DFT (r2SCAN) gives the (11-20) face of rhombohedral Cd5 S2 Se3 (R3m, #160) (6.3 Å thick film) a CBM depth below vacuum of 3.98 eV.
r2SCAN+D3(BJ)-ATM predicts that a niobium atom occupying a tantalum lattice site (Nb<sub>Ta</sub>) in β-trilithium tantalate (1/4 substitution) has a substitution energy of 0.68 eV.
DFT-PBEsol gives tetragonal Ag1 Hf2 Pd3 (P4mm, #99) a C<sub>33</sub> of 279.9 GPa, a C<sub>44</sub> of 72.56 GPa, a ν<sub>VRH</sub> of 0.327, a polycrystalline P-wave velocity of 4.465 km/s, a transverse elastic wave velocity in the polycrystal of 2.263 km/s and an elastic Debye temperature θ<sub>D</sub> of 294.6 K.
hybrid DFT (HSE06) predicts that a silicon atom occupying a gallium lattice site (Si<sub>Ga</sub>) in monoclinic B1 Ga1 Ru2 (P2<sub>1</sub>/m, #11) (1/8 substitution) has a density of states N(E) averaged over approximately E<sub>F</sub> ± 0.4 eV of 0.277 states/eV per atom.
DFT-PBEsol predicts that an iron atom occupying a manganese lattice site (Fe<sub>Mn</sub>) in monoclinic Ca2 Mn1 O6 Sb1 (P2<sub>1</sub>/m, #11) (1/4 substitution) (remark: not the ground state; doubtful: the moment doesn't fit the electron count, so bands are partly filled on this k-mesh) has a total magnetization of the cell of 16.8 Bohr magnetons and a largest on-site spin moment of 3.768 Bohr magnetons.
mBEEF predicts that the (100) face of tetragonal Mn1 Pt2 Zr1 (I4/mmm, #139) (10.0 Å thick film) has a total magnetic moment per atom of 1.07 μB per atom.
r2SCAN+D3(BJ) gives the neutral vacancy (V<sub>P</sub>) (site 1 of 4) in orthorhombic elemental phosphorus (Amm2, #38) (24 atoms/cell) an average outward movement of the atoms coordinating the defect site of -0.102 Å and a displacement d<sub>max</sub> of the most displaced host atom of 0.102 Å.
MACE-MPA-0 (machine-learned potential) predicts that a neutral tellurium vacancy (V<sub>Te</sub>) (site 4 of 4) in trigonal Cd3 S1 Te2 (P3m1, #156) (48-atom cell, μ<sub>i</sub> = μ<sub>i</sub>(pure element)) has an E<sub>f</sub> of 2.63 eV.
DFT (r2SCAN) gives rhombohedral Ag2 Ga1 Pd1 Y4 (R-3m, #166) a lattice parameter a of 5.059 Å and a c-axis lattice parameter of 24.82 Å.
hybrid DFT (HSE06) predicts that an iodine atom occupying a chlorine lattice site (I<sub>Cl</sub>) in hexagonal Cl1 H1 O1 Sr1 (P6<sub>3</sub>mc, #186) (1/8 substitution) (remark: doubtful: it includes the strain energy of another functional's geometry) has a substitution energy of 1.30 eV.
PET-OMAD-S (machine-learned potential) gives a selenium atom occupying a phosphorus lattice site (Se<sub>P</sub>) in orthorhombic Ir1 P1 Te1 (Pca2<sub>1</sub>, #29) (1/8 substitution) a substitution energy of 0.83 eV.
SOGGA predicts that a neutral Si vacancy in BaGa3Si (I4mm) (45-atom cell, from the pure elements) (remark: doubtful: it includes the strain energy of another functional's geometry) has an E<sub>f</sub> of 1.39 eV.
DFT (r2SCAN) gives a gallium atom occupying a nickel lattice site (Ga<sub>Ni</sub>) in cubic Ca1 F6 Ni1 Rb2 (Fm-3m, #225) (1/4 substitution) a total magnetization of the cell of 5 Bohr magnetons and a largest on-site spin moment of 1.518 Bohr magnetons.
PET-MAD-S 1.6 (machine-learned potential) gives cubic Bi1 N2 Sb1 Sr6 (Fm-3m, #225) a bulk modulus K of 48 GPa.
OFR2 predicts that neutral ruthenium on the silicon site (Ru<sub>Si</sub>) in tetragonal Ge1 Ru3 Si2 (P4/mmm, #123) (24-atom cell, μ<sub>i</sub> = μ<sub>i</sub>(pure element)) (remark: doubtful: it includes the strain energy of another functional's geometry) has an E<sub>f</sub> of 2.68 eV.
HISS predicts that monoclinic Co3 Ni4 Pd1 (Pm, #6) (remark: doubtful: the cells may be in different spin or electronic states, so their differences needn't come from the stated change) has a density of states N(E) averaged over approximately E<sub>F</sub> ± 0.4 eV of 0.219 states/eV per atom, a spin polarization near the Fermi level of -5.64 % and a largest on-site spin moment of 2.273 Bohr magnetons.
GAM predicts that the (10-10) face of hexagonal Ge2 Hf1 Ni3 (P6<sub>3</sub>/mmc, #194) (7.0 Å thick film) has a calculated E<sub>gap</sub> of 0.00 eV.
optB88-vdW gives PdPt3P2Te6 (C2/m) a density of states N(E) averaged over approximately E<sub>F</sub> ± 0.4 eV of 0.359 states/eV per atom.
DFT (r2SCAN) gives Y3Ir2Pd (Cmmm) a lattice parameter a of 4.907 Å, a lattice constant b of 14.71 Å and a c-axis lattice parameter of 3.385 Å.
DFT (LDA) gives the (100) face of monoclinic S1 Sc4 Te5 (C2/m, #12) (8.4 Å thick film) (remark: doubtful: it includes the strain energy of another functional's geometry) an E<sub>surf</sub> of 0.32 J m⁻².
DFT (r2SCAN) predicts that the (11-20) surface of La2IrAg (R-3m) (6.3 Å film) has an average nearest-neighbour interatomic distance of 2.896 Å, a film thickness t from the outermost nuclear positions of 4.538 Å and a separation of the closest pair of atoms of 2.739 Å.
r2SCAN+SOC predicts that orthorhombic Au1 Ca2 Pt1 (Amm2, #38) has a density of states N(E) averaged over approximately E<sub>F</sub> ± 0.4 eV of 0.379 states/eV per atom.
HSE12s predicts that a sulfur atom occupying a selenium lattice site (S<sub>Se</sub>) in triclinic As3 La6 Se2 Te1 (P-1, #2) (1/6 substitution) has a density of states N(E) averaged over approximately E<sub>F</sub> ± 0.4 eV of 0.329 states/eV per atom.
r2SCAN+SOC predicts that the (100) face of orthorhombic Rh3 Ta2 (Fdd2, #43) (9.4 Å thick film) has a density of states N(E) averaged over approximately E<sub>F</sub> ± 0.2 eV of 0.848 states/eV per atom.
DFT (r2SCAN) predicts that the (11-20) face of hexagonal N2 S2 Si1 V2 (P-6m2, #187) (6.0 Å thick film) has an E<sub>surf</sub> of 1.54 J m⁻².
OFR2 gives Hf3Zr2Ti2N7 (C2/m) (remark: doubtful: it includes the strain energy of another functional's geometry) a formation energy of -1.96 eV per atom.
r2SCAN+rVV10 gives rhombohedral tantalum(IV) telluride (R3m, #160) (remark: doubtful: it includes the strain energy of another functional's geometry) a formation energy of -0.39 eV per atom.
DFT-PBEsol predicts that the (010) face of monoclinic Mo3 Ti1 (P2<sub>1</sub>/m, #11) (4.4 Å thick film) has a density of states N(E) averaged over approximately E<sub>F</sub> ± 0.2 eV of 1.457 states/eV per atom.
DFT-PBEsol predicts that a slab cut parallel to the (100) plane of Cr1 Rh3 (approx. thickness 8 Å, V instead of the outermost Cr) has a total magnetic moment per atom of 0.15 μB per atom.
DFT (r2SCAN) predicts that an antimony atom occupying a silicon lattice site (Sb<sub>Si</sub>) (5-fold site) in tetragonal Ca1 Cu4 Si3 (P4/mmm, #123) (1/12 substitution) has a substitution energy of 0.01 eV.
DFT-PBEsol predicts that the (110) face of tetragonal Ir1 Ni4 Sc5 (P4/mmm, #123) (8.8 Å thick film) has an E<sub>vac</sub> − E<sub>F</sub> of 3.69 eV.
DFT (r2SCAN) gives Hf2Ta2C3 (C2/m) a separation of the closest pair of atoms of 2.160 Å.